compound  symmetry  functional  result
NiW2Hf3Si3  Amm2  r2SCAN with spin-orbit coupling  r2SCAN average energy separation of spin-split bands at the Fermi level 113 meV
InGaS2  P63mc  HSE06  theoretical energy gap 2.06 eV